First-principles data

Q: What does transition-state theory on optB88-vdW//r2SCAN+rVV10 give for the reaction C4H7O2* → C3H7* + CO2 at a full inhibitor layer of butanoic acid (bound by nPrCOOH → C4H7O2* + ½ H2; 6.1 per nm²) on bare Cu(111) (1.48 nm² cell) (remark: r2SCAN+rVV10 missed its lab check on layers' densities and losses; with estimated vibrations)?
A: The Arrhenius activation energy of the forward reaction at 250 °C is 2.77 eV, the log10 of the first-order rate constant of the forward reaction in s⁻¹ at 250 °C is -13.5 and the log10(k_rev/s⁻¹) at 250 °C is 9.2.